Calculated properties

crystal & symmetry & system & functional & remark & result \\
\hline
amorphous In-Ga-Zn-O (In:Ga:Zn = 2:1:1) & - & random atom, defect-free & r2SCAN ΔSCF & not checked against measurements; a learned potential made the glass & site-averaged Ga 2p CLS (16 sites, site BE minus mean Ga BE in the defect-free film) -0.07 eV; Ga 2p core-level shift (CLS) from the mean Ga 2p BE of the defect-free film, minimum across 16 sites -0.45 eV; shift in Ga 2p core-electron binding energy (ΔCEBE) from the Ga average of the film without defects, maximum of 16 sites 0.42 eV; 1σ width of the Ga 2p core-level shift (CLS) distribution for 16 sites 0.24 eV; site-averaged Ga 2p CLS in 4-fold oxygen coordination (10 sites, site BE minus mean Ga BE in the defect-free film) -0.09 eV \\
hexagonal La2O3 & P-3m1 & Co on La's site, charge +1, spin 5/2, about C3v symmetry, nucleus: O with 1 Co at 1.79 Å and 3 La at 2.62 to 2.70 Å, 1.79 Å from the atom with the most spin, mean of 3 alike & DD-PBE0 on HSE06 geometries & - & a$_{iso}$(¹⁷O) -13.4 MHz; uniaxial hyperfine constant b of the oxygen-17 nucleus (A∥ = a + 2b) 2.28 MHz; ¹⁷O quadrupole coupling constant 2.20 MHz; spin-up minus spin-down electron count in the atom's Voronoi cell 0.451 electrons \\
the reaction Al(N(CH3)2)3* → Al(N(CH3)2)2* + N(CH3)2* on Al-terminated RuAl(100) precovered with 3.1 N(CH3)2 per nm² & - & 1.61 nm² cell & RPBE//rev-vdW-DF2 & the layer rearranges into a higher form than its reference, and a lower one may exist; the search may have missed a lower arrangement of the layer & change in transition-state energy from the clean surface, with both energies relative to the gas 2.10 eV \\
GaSb & F-43m & in compression along [110], other stresses relaxed & HSE06 on r2SCAN geometries & on a coarse k-mesh that may miss the band edges & E$_g$ at σ$_{max}$(r2SCAN) 0.00 eV \\
the aqueous conversion of [BaBr(H2O)8]⁺ (capped square antiprismatic, singlet) to [BaBr(H2O)7]⁺ (dodecahedral, singlet) & - & balanced by liquid water & ωB97M-V/SMD//B3LYP-D4 with 12 explicit outer waters and a learned potential's vibrations & not checked against measurements; unsure by about 10 kJ/mol & Gibbs energy change under standard-state conditions at 25 °C 18.0 kJ/mol \\
cleavage of the Sc–O bond of the scandium silicate cluster model Sc(OH)$_2$(H$_2$O)-OSi(OH)$_3$ by OH⁻ in water & - & 3 further explicit waters, etchant at 1 mol/L, hydrolysis & ωB97M-V/SMD//B3LYP-D4 & this method missed its lab check; the metal has fewer neighbors than in many solids, so may react far more easily than its film; the metal may hold too few waters; ωB97M-V's barriers on metals are below measured ones; forms with a further bridge, which can be much lower, were left out & ΔE‡_elec(gas) contribution to ΔG‡ (25 °C) 48.0 kJ/mol; implicit solvation term in ΔG‡ (25 °C) -15.7 kJ/mol; vibrational zero-point term in the activation Gibbs energy at T = 25 °C 1.5 kJ/mol; thermal enthalpy term ΔH‡_therm of the Gibbs energy of activation at 25 °C -4.9 kJ/mol; activation entropy term −TΔS‡ at 25 °C 13.1 kJ/mol \\
c-In$_2$O$_3$ & - & vacancy on the In sublattice next to a Mo-for-In substitution, charge +1, spin 1/2, on the In site with 6 O at a mean 2.18 Å and the In site with 6 O at a mean 2.19 Å, about C1 symmetry, nucleus: In with 6 O at 2.11 to 2.27 Å, 2.22 Å from the atom with the most spin & r2SCAN on HSE06 geometries & this charge is never the stable one; the sign means little, as η is near 1 & C$_Q$(¹¹⁵In) 167 MHz \\
clean GaSb(110) & - & neutral Ge atom on Ga's site, 1.58 nm² cell & RPBE//r2SCAN+rVV10 & r2SCAN+rVV10 missed its lab check & surface segregation energy from the 6th atomic layer, negative if favorable -0.45 eV; E(layer 2) − E(layer 6) -0.09 eV; 6th-to-3rd-layer segregation energy, negative when segregation is favoured -0.11 eV; E(layer 4) − E(layer 6) -0.02 eV \\
the reaction Ti(N(CH3)2)4* → Ti(CH3NCH2)(N(CH3)2)3* + H* on Si/Ti-terminated Ti5Si3(0001) & - & - & rev-vdW-DF2 & this method puts whole depositions too far uphill; the program warned about an electronic state & reaction energy E$_{rxn}$, non-interacting separate adsorbates -1.10 eV \\
wurtzite AlN & P63mc & Ge on Al's site next to Mg on Al's site, charge +1, spin 1/2, about Cs symmetry, nucleus: N with 3 Al at 1.91 Å and 1 Mg at 2.20 Å, with the most spin & r2SCAN on HSE06 geometries & in a test radical the isotropic part was over 25% off the all-electron value & isotropic ¹⁴N hfcc 29.6 MHz; ¹⁴N dipolar HFCC A$_{dip}$ (A∥ = A$_{iso}$ + 2A_dip) 25.6 MHz \\
clean GaN(10$\bar{1}$0) & - & Mo atom (bonded to 6 F, and to N of the surface) of intact adsorbed MoF6, coverage 1.01 per nm² & HSE06 ΔSCF on r2SCAN+rVV10 geometries & its lab check passed, but had no case like this; its calibration, in a metal, may not carry over; less sure, as electrons probably drifted into a level that the hole pulls down; functionals disagree widely; less sure for a transition metal in a compound & Mo 3d5/2 binding energy (referenced to the vacuum level of the adsorbate-free surface, calibrated to one measured line) 239.00 eV \\
Si$_{30}$C$_{10}$O$_{55}$H$_{30}$ model of organosilicate glass (SiCOH) with a methyl-to-silicon ratio of 1:3 & - & reaction Si-O + H2S → Si-SH + H-O of one molecule with one Si-O bond, at one 1.63 Å bond picked for a low product, with the attacked Si bonded to 3 O and 1 C, and the leaving O to 2 Si at an angle of 151° to the bond & PBE0-D3(BJ) on r2SCAN+rVV10 geometries & the glass is a bond-switching model & calculated band gap E$_g$ at Γ of the pristine host (no molecule present) 8.00 eV; calculated band gap E$_g$ of the simulation cell (Γ point, pre-reactive complex) 6.26 eV; calculated zone-centre energy gap of the cell at the reaction's saddle point 6.07 eV; calculated product-state energy gap of the cell at the Gamma point 6.93 eV \\
Pb adatom on a free-standing 1H-MoS$_2$ monolayer with two neighbouring V_S2 column vacancies, top and bottom S missing in each & - & - & r2SCAN+rVV10 & not checked against measurements & ΔE‡ for passage through the sheet, relative to the landing site 3.41 eV \\
one O atom on free-standing pristine monolayer 1H-WSe2 & - & - & rev-vdW-DF2 on r2SCAN+rVV10 geometries & r2SCAN+rVV10 missed the one such barrier measured; the highest hop lies on one face, not in the crossing; partly strain, at r2SCAN+rVV10's lattice constant & saddle-point energy for passage through the sheet relative to the isolated atom -1.26 eV; saddle-point energy for passage through the sheet, referenced to ½ O$_2$ 1.80 eV \\
Ta & P42/mnm & Zn migration by the interstitial mechanism & PBEsol on r2SCAN geometries & not checked against measurements; activation energies built on it missed their lab check & migration barrier E$_m$ (∥ [001]) 0.89 eV; migration energy for three-dimensional diffusion 1.00 eV \\
a-Ga$_2$O$_3$ & - & reaction Ga-O + H2 → Ga-H + H-O of one molecule with one Ga-O bond, at one 1.87 Å bond picked as typical, with the attacked Ga bonded to 4 O, and the leaving O to 3 Ga at angles of 111° and 121° to the bond, with the molecule beside it, before it reacts & r2SCAN+rVV10 & a learned potential made the glass; other bonds change too & Bader charge on the attacked Ga atom 1.91 e; q$_{Bader}$(leaving O) -1.29 e; Bader charge of the molecule's attacking hydrogen 0.08 e; atoms-in-molecules (AIM) net charge of the transferred hydrogen -0.10 e \\
tetragonal rutile O$_2$Sn & - & Co-for-Sn substitution, in its lowest form at each charge & HSE & the spin is unsure; not checked against measurements & relaxation volume of the defect with charge +1, electron chemical potential at the VBM -10.3 Å^3; Ω$_{rel}$ for q = +1 with E$_F$ at the conduction-band minimum -1.5 Å^3 \\
low quartz (O$_2$Si) & - & interstitial F atom next to a Zr-for-Si substitution, charge 0, spin 1/2, about C1 symmetry, nucleus: Si with 4 O at 1.60 to 1.62 Å, 4.58 Å from the atom with the most spin & r2SCAN on HSE06 geometries & the isotropic part lacks core polarization & A$_{iso}$(²⁹Si) 1.03 MHz; anisotropic part b of the silicon-29 hyperfine interaction (where A∥ = a + 2b) -0.26 MHz \\
monoclinic O$_2$Zr & - & Ti-for-Zr substitution next to a Ge-for-Zr substitution, charge -2 & r²SCAN & such values missed their lab check & initial-state O 1s core-level binding energy shift relative to the pristine crystal for an atom 4.4 Å from the defect center -0.57 eV; initial-state O 1s core-level binding energy shift relative to the pristine crystal for an atom 6.1 Å from the defect center -0.42 eV \\
amorphous In-Zn-O with In:Zn = 1:1 & - & Zn atom (with a share of the trapped electrons; neighbours O at 1.92, 2.00 and 2.16 Å; nearest metal In at 2.63 Å; 1.57 Å from the defect) at an O vacancy with one H 4.1 Å away (charge -1; as H on metal; the missing O was bonded to 2 In and 2 Zn; the metals nearest to the vacant site are Zn at 1.6 Å, In at 1.8 Å, In at 2.5 Å, In at 3.1 Å and Zn at 3.3 Å) & r²SCAN & such values missed their lab check; a learned potential made the glass; metals trap two of the electrons, and in HSE06 such forms are almost never as stable as charge +1; the sign means little, as η is near 1 & C_Q (e²qQ/h) of ⁶⁷Zn 20.6 MHz; η$_Q$ 0.91 \\
amorphous In-Zn-O with In:Zn = 2:1 & - & O atom (neighbours Zn at 2.04 Å (which has 5 O), In at 2.08 Å (5 O), In at 2.14 Å (6 O), Zn at 2.22 Å (5 O)), defect-free, quenched sample 1, 1 eV broadening, energy scale calibrated to ZnO's measured peak & r2SCAN with a full core hole & such values missed their lab check; a learned potential made the glass & O K-edge XANES onset energy at σ = 0.25 Mb 531.28 eV; center of mass of the O K-edge XAS spectrum between 528 and 548 eV 538.43 eV; E$_{peak}$ (O K-edge XAS, peak 1 of 5) 532.6 eV; O K-edge absorption peak energy (2nd of 5 peaks) 534.5 eV; hν at O K-edge XAS peak 3 of 5 539.2 eV; position of the 4th of 5 absorption peaks at the O K edge 541.7 eV \\
short-circuited thin-film capacitor of (001)-oriented P4mm PbTiO$_3$ contacted by the RuO$_2$ planes of two SrRuO$_3$(001) electrodes & - & 17 cation planes thick, ending in PbO, cubic perovskite SrRuO3 strained to fit the film, abrupt single-domain model, with La in place of all the outermost cations at its top interface, polarized away from the top interface, reached by spontaneous reversal from the opposite polarity & r2SCAN+rVV10 & the same calculation in HSE06 missed its lab check; sensitive to spin; carriers spilled into the film in r2SCAN+rVV10, so barriers and fields reflect a pinned band edge, not the interface & n-type SBH (polarization away from the interface) 0.79 eV; E$_C$ − E$_F$ at the interface that the polarisation points towards -0.05 eV; hole barrier Φ$_h$ at the interface with negative bound polarization charge 1.22 eV; p-type SBH (polarization into the interface) 2.06 eV \\
amorphous In-Ga-O with In:Ga = 1:2 & - & O atom (bonded to 1 In and 2 Ga; 2.98 Å from the defect) at interstitial H (charge +1; as a hydroxyl; nearest metals Ga at 2.4 Å, Ga at 2.5 Å, In at 2.6 Å, Ga at 2.9 Å and In at 3.3 Å) & r²SCAN & not checked against measurements; a learned potential made the glass; includes a lasting rearrangement of the glass; without the cell's charged background, about 0.2 eV higher per unit of positive charge; with the core hole its sign may differ & O 1s binding energy shift in the initial-state approximation, relative to the O mean in the pristine film 0.34 eV; initial-state O 1s core-level binding energy shift relative to the same atom in the defect-free structure -0.26 eV \\
polar orthorhombic HfO$_2$ (space group Pca2_1) with 3.12% of the cations replaced by Y and 3.12% by V & - & stress-free, one quasi-random Hf30YVO64 cell, lowest unconstrained path found for polarization reversal in 32 formula units & r2SCAN+rVV10 & the saddle is unconfirmed & volume per cation at the transition state 33.32 Å^3; calculated electronic band gap (at the transition state) 2.7 eV \\